Calculated properties

formula	space group	system	theory	remark	result
(11-20)-oriented Al2AsSb surface	No. 160	10.4 Å film	DFT (PBEsol)	doubtful: it includes the strain energy of another functional's geometry	specific surface energy 0.65 J/m2
(001)-oriented B27 TiSi surface	-	14.9 Å film	DFT-LDA	doubtful: it includes the strain energy of another functional's geometry	specific surface energy 2.84 J/m2
TiMoN2	No. 12	neutral vacant N site (VN) (next to 2 Mo and 4 Ti), 32-atom cell	DFT (r2SCAN)	-	D(E) averaged from about 0.4 eV below to about 0.4 eV above EF 0.388 states/eV per atom
SnSi2O6	No. 5	Cl substituting for O (ClO) (site 2 of 3), 1 in 24	PBE+D3(BJ)	doubtful: it includes the strain energy of another functional's geometry	ΔE_sub 4.38 eV
AlB2N2P	No. 44	-	DFT (PBEsol)	-	D(E) averaged from about 0.2 eV below to about 0.2 eV above EF 0.180 states/eV per atom
YNi2Si2	No. 139	-	DFT (PBE)	-	formation energy -0.86 eV atom⁻¹
CdHg2Te3	No. 5	Mg substituting for Hg (MgHg), 1 in 8	DFT (r2SCAN)	-	unit cell dimension a 7.868 Å; cell length b 4.682 Å; c-axis lattice parameter 10.49 Å; doped-site bond distance d_avg, averaged over the 2 nearest neighbours 2.790 Å; volume change per atom -2.061 %
nisbite (NiSb2)	-	(001) slab, 11.7 Å film	DFT (PBE)	-	average nearest-neighbour interatomic distance 2.508 Å; slab thickness d between the centres of the outermost atoms 9.638 Å; shortest interatomic distance 2.456 Å